{"compound": "monoclinic gallium oxide", "system": "complex formed by an In-for-Ga substitution and a Ga interstitial, charge +3, on the Ga site with 4 O at 1.84 to 1.87 Å and the Ga site with 6 O at 1.94 to 2.07 Å, atom: Ga with 4 O at 1.75 to 1.90 Å, part of the defect", "method": "r2SCAN meta-GGA", "ground-state Bader charge of Ga [e]": 1.85}
{"compound": "AlSc", "space_group": "Pm-3m", "system": "Mn solute, rich limits from the elemental reference phases or the onset of spontaneous vacancy formation, neglecting secondary compound phases", "method": "RPBE on r²SCAN geometries", "remark": "the same calculation in r2SCAN missed its lab check; this route is in doubt", "equilibrium activation energy for diffusion by the Sc vacancy mechanism, relative to its most stable site (Sc-rich limit) [eV]": 3.39, "Sc-rich equilibrium activation enthalpy of diffusion via V_Al, with its most stable site as the zero of energy [eV]": 2.82, "Al-rich equilibrium activation enthalpy of diffusion via V_Sc, with its most stable site as the zero of energy [eV]": 1.50, "equilibrium activation energy for diffusion by the Al vacancy mechanism, relative to its most stable site (Al-rich limit) [eV]": 4.40}
{"compound": "N on O's site near the interface of amorphous Al2O3 on amorphous InGa3Zn2O8", "system": "0.7 Å into the amorphous Al2O3 from interface 1, at a site bonded to 3 Al", "method": "HSE06 hybrid DFT", "remark": "one site in one model; shallow levels aren't counted; includes a wider rearrangement of the stack; a more oxidized form may be more stable; a charge that is stable in HSE06 wasn't tried in r2SCAN", "stable defect charge at EF − EV = 0, with EV that of a-InGa3Zn2O8 [e]": 5, "q(EF = E_CBM), a-InGa3Zn2O8 [e]": -1}
{"compound": "diamond(100)-(2×1), with one H on each dimer atom, after replacing 11.9 H per nm² by Br", "system": "removal of one surface atom as CBr4(g), periodic surface cell, 1.01 nm² in area", "method": "rev-vdW-DF2//r²SCAN+rVV10", "remark": "not checked against measurements; a rebuilt layer, which a real surface needn't reach; an upper bound", "energy cost of removal at the easiest site found, with any ligands abstracted from the surface [eV]": 5.22}
{"compound": "wurtzite-phase Al0.67Sc0.33N (0001) layer between two grounded Ti-terminated TiN (111) contacts", "system": "8 cation planes thick, ordered alloy with zigzag chains of the rarer cation, rock-salt TiN strained to fit the film, abrupt single-domain model, polarized from bottom to top, with one added N atom in the top electrode, one per 55 Å², neutral cell, planes counted from the interface that the polarization points away from", "method": "r²SCAN+rVV10", "remark": "not checked against measurements; the electrode is strained by up to 5.6%", "average cation Bader charge in cation layer 7 [e]": 2.22, "average cation Bader charge in cation layer 8 [e]": 1.74}
{"compound": "solution equilibrium [Hg(C2H5NO2)(OH)]^+ + H2O <=> [Hg(C2H4NO2)(OH)(H2O)] + H^+ (water as solvent)", "system": "ligand, in any protonation state: glycinate", "method": "PBE0-D3(BJ)/SMD//B3LYP-D4 with no outer waters and a literature proton hydration energy", "remark": "the same calculation in ωB97M-V/SMD missed its lab check; the method's mean absolute error on like measurements is 4.1 log units", "acid dissociation constant (pKa) at 25 °C": 3.7}
{"compound": "A-lanthanum oxide", "system": "Ti-for-La substitution, charge 0, spin 1/2, about Cs symmetry, nucleus: Ti with 4 O at 1.91 to 2.03 Å, part of the defect and with the most spin", "method": "HSE06 hybrid DFT", "remark": "transition-metal guests' couplings missed their lab check; much of the isotropic part may be the PAW potential's error; the orbital term is left out, and may be large", "isotropic part of the ⁴⁷Ti hyperfine tensor [MHz]": 45.4}
{"compound": "amorphous indium gallium zinc oxide with an atomic ratio of In:Ga:Zn = 2:1:1", "system": "Zn atom (with a share of the trapped electrons; neighbours O at 1.94, 1.95 and 2.20 Å; nearest metal In at 2.61 Å; 4.12 Å from the defect) at interstitial H (charge -1; as a hydroxyl; nearest metals Ga at 2.4 Å, In at 2.5 Å, Ga at 2.7 Å, Zn at 2.7 Å and In at 2.7 Å)", "method": "r²SCAN ΔSCF", "remark": "not checked against measurements; a learned potential made the glass; metals trap two of the electrons, and in HSE06 such forms are almost never as stable as charge +1; includes a lasting rearrangement of the glass; without the cell's charged background, about 0.2 eV higher per unit of positive charge", "core-electron binding energy shift ΔCEBE of Zn 2p from the Zn mean in the defect-free film [eV]": 0.13}
{"compound": "amorphous oxide of Ga and Zn in the atomic ratio 1:2", "system": "O atom (neighbours Zn at 1.86 Å (which has 4 O), Zn at 1.88 Å (4 O), Zn at 1.91 Å (4 O)), no defects, quench #6, broadening = 1 eV, energy calibrated to expt. ZnO peak", "method": "LAK with a full core hole on r²SCAN geometries", "remark": "not checked against measurements; a learned potential made the glass", "height of the only peak in the O K-edge absorption cross-section [Mb]": 0.96}
{"compound": "SiH3N(CH3)2* → SiH2N(CH3)2* + H* on tetragonal WSi2(112), Si-terminated, 9.6 CO nm⁻² precoverage", "system": "slab area 1.24 × 10⁻¹⁴ cm² per cell", "method": "rev-vdW-DF2", "remark": "this method missed its lab check on clean surfaces' barriers; the layer has a lower arrangement that the search missed; the barrier may be far too high, as the path may not begin at the reactant's lowest pose; the saddle has no imaginary mode on a rigid slab; the surface itself rearranges; counts from the reactant's rearranged layer; the search may have missed a lower arrangement of the layer; may include a further rebuilding of the surface; the layer is metastable", "transition-state energy relative to that on the clean surface, both referenced to the gas phase [eV]": 1.07}
{"compound": "Al3Ru2", "space_group": "I4/mmm", "system": "vacancy-assisted Zr migration, substitutional on the Al site, paired with V_Al", "method": "optB86b-vdW on r²SCAN geometries", "remark": "not checked against measurements; a lower, disordered structure isn't counted; an upper bound; activation energies built on it missed their lab check", "migration barrier within the (001) plane [eV]": 1.33, "Em (3D), upper bound [eV]": 3.65, "peak energy of the highest impurity–vacancy exchange step, measured from the most strongly bound impurity–vacancy pair [eV]": 0.75}
{"compound": "reduction of neutral [WOF3(H2O)2] to the monoanion [WF3(OH)2(H2O)]⁻ in water", "method": "LC-ωPBE-D3(BJ)/SMD//B3LYP-D4 with no outer waters and a literature proton hydration energy", "remark": "the same calculation in ωB97M-V/SMD missed its lab check; the method's mean absolute error on like measurements is 0.44 V; a species may have a lower form", "standard potential E° vs. SHE [V]": -0.94}
{"compound": "an O vacancy near the interface of SiO2 on Si(001) (model 3)", "system": "5.7 Å into the amorphous SiO2 from interface 1, total charge 0, reaction: Si-Si + NH3 → Si-NH2 + H-Si", "method": "r²SCAN+rVV10 + transition-state theory with a kT/h prefactor", "remark": "one path at one site in one model; an end point may not be fully relaxed; may include a change elsewhere in the stack; more than one step, with one saddle converged; not checked against measurements", "log10 kr (s⁻¹, ZPE-corrected, T = 125 °C)": -15.8, "log10 kr (s⁻¹, ZPE-corrected, T = 400 °C)": -3.9}
{"compound": "bare AlN(10-10)", "system": "band of the symmetric C-H stretch of CH3 bonded to N (6 modes per cell) at the reacting site after the step Hf(NMe2)4 → Hf(NMe2)3* + NMe2*, 0.9 nm² cell", "method": "rev-vdW-DF2", "remark": "not checked against measurements; the product may have lower forms", "surface-normal component of the infrared intensity per cell [km/mol]": 91}
{"compound": "surface reaction CH3CH2CH3_ads → CH3CH2CH2_ads + H_ads on single-crystal Ir(100)", "method": "optB88-vdW//rev-vdW-DF2", "remark": "not checked against measurements", "reaction energy with each species adsorbed separately [eV]": -0.27}
{"compound": "reactant complex of the gas-phase insertion WH2Cp2 + SiF2 → WH(SiHF2)Cp2", "system": "singlet state", "method": "ωB97M-V//ωB97X-D3(BJ)", "remark": "not checked against measurements", "H_rel (298 K, separated reactants as zero) [kJ/mol]": -47.7}
{"compound": "rearranged form of amorphous InGaZnO4 with OH, then modified (added HCl: 0.9 per nm²)", "system": "recoil ejection of InCl from the surface, kick along the outward normal to the group InCl as a whole, which has 5 In-O bonds to the surface and whose In lies 1.94 Å below the highest atom, 1.16 nm² cell at 0 K", "method": "r²SCAN molecular dynamics", "remark": "not checked against measurements; may be off, as the trajectory didn't conserve energy well; it passes close to another atom; a learned potential made the glass; the threshold for a recoil of one of its atoms alone could be quite different", "Eth for ejection of In as InCl(OH)2 [eV]": 9.61}
{"compound": "wurtzite gallium nitride", "system": "complex formed by a Cd-for-Ga substitution and an interstitial F atom, charge -1, spin 1/2, about C1 symmetry, nucleus: N with 4 Ga at 1.94 to 1.96 Å, 2.78 Å from the atom with the most spin", "method": "DD-PBE0 on HSE06 geometries", "isotropic hyperfine parameter A_iso of ¹⁴N [MHz]": 10.6, "dipolar hyperfine coupling T of ¹⁴N (A∥ = A_iso + 2T) [MHz]": 4.83, "quadrupolar coupling constant CQ for nitrogen-14 [MHz]": 0.21, "net spin within the atom's Voronoi cell [electrons]": 0.089}
{"compound": "hydroxylated monoclinic HfO2(-111), with 2.3 terminal OH and 2.3 bridging OH per nm²", "system": "band of the O-H stretch of hydrogen-bonded OH bonded to two Hf (2 modes per cell) at the reacting site before the step O-H* + Si2Cl6 → O-Si(SiCl3)Cl2* + HCl (SiCl3 = trichlorosilyl), 1.3 nm² cell", "method": "DFT (PBEsol)", "bond length averaged over the stretching bonds [Å]": 1.030}
{"compound": "Fe(110) with a single adatom", "system": "reaction Fe(CH3COO)2* → Fe(CH3COO)2(g) at the added Fe atom (originally bonded to 4 Fe), periodic surface cell, 1.44 nm² in area", "method": "RPBE//r²SCAN+rVV10", "remark": "not checked against measurements; a state may be metastable; its electronic state is in doubt", "energy to desorb the etch product [eV]": 2.21}
{"compound": "orthorhombic Hf0.5Zr0.5O2 capacitor with W(001) electrodes and 6.0 excess oxygen atoms per nm²", "system": "O atom (bonded to 1 Si at 1.65 Å, 2 Hf at 2.35 to 2.54 Å and 1 Zr at 2.40 Å; bonded to the added Si; 4.1 Å into the orthorhombic Hf0.5Zr0.5O2 from the electrode's outer plane that the polarization points towards) at Si on Zr's site (3.5 Å into the orthorhombic Hf0.5Zr0.5O2 from the electrode's outer plane that the polarization points towards) in a stack", "method": "LAK ΔSCF on r²SCAN geometries", "remark": "atoms' shifts narrowly missed their lab check; one small model of the interface; the stack has a lower, rebuilt form; atoms move off their sites; the oxide's binding energies are probably too high", "O 1s CEBE (zero at EF, scale calibrated to one measured line) [eV]": 532.45}
{"compound": "Si-for-Ru substitution in amorphous Ru50Zr50", "system": "site-averaged", "method": "r2SCAN meta-GGA", "remark": "not checked against measurements; a learned potential made the glass", "ΔE_sub, reference: bulk Si, bulk Ru [eV]": -1.05}
{"compound": "amorphous-phase La2Si2O7", "system": "reaction Si-O + NH3 → Si-NH2 + H-O of one molecule with one Si-O bond, one site selected for a low-lying product, d(Si–O) = 1.64 Å, attacked Si with 4 O neighbors, leaving O with 1 Si and 2 La, ∠ at O = 86° and 165° from this bond", "method": "r²SCAN+rVV10", "remark": "a learned potential made the glass; other bonds change too", "change in zero-point energy on forming the prereaction complex from the gas-phase molecule and the empty glass [eV]": 0.11, "zero-point energy correction to the reaction energy (relative to the free gas and the empty glass) [eV]": 0.12}
{"compound": "SnF4 in its bulk form", "space_group": "I4/mmm", "system": "etch reaction SnF4(s) + THF(g) → SnF4(THF)(g)", "method": "RPBE//r²SCAN+rVV10", "remark": "only r2SCAN+rVV10 has a lab check's verdict", "ΔE_overall per atom removed [eV]": -0.24}